Hf₄NbMoC₆ (space group C2/m, monoclinic)
functional: r2SCAN+SOC
remark: doubtful: the cell and its end members may not have kept one structure
energy of mixing from Hf2NbC3 and Hf2MoC3 in the P-3m1 structure: 2.107 meV/atom